| Compound | Symmetry | Case | Theory | Remark | Result |
|---|---|---|---|---|---|
| Ni2BaP4 | Immm, orthorhombic | structure optimized with r2SCAN, axes chosen so that c > b > a | DFT-PBEsol | - | Sharvin conductance per unit area through the (001) plane 0.286 ×10¹⁵ S/m²; Sharvin conductance per unit area through the (100) plane 0.278 ×10¹⁵ S/m²; Sharvin conductance per unit area through the (010) plane 0.392 ×10¹⁵ S/m²; Sharvin conductance per unit area through the (110) plane 0.347 ×10¹⁵ S/m²; Sharvin conductance per unit area through the (101) plane 0.312 ×10¹⁵ S/m²; Sharvin conductance per unit area through the (011) plane 0.391 ×10¹⁵ S/m² |
| MoSi2 (moly disilicide) | I4/mmm, tetragonal | C11b-type structure, fully relaxed shear deformation in the (110)[1-11] system | RPBE | the same calculation in r2SCAN missed its lab check | ideal shear strength τ_max (first peak of true stress vs. strain) 27.3 GPa |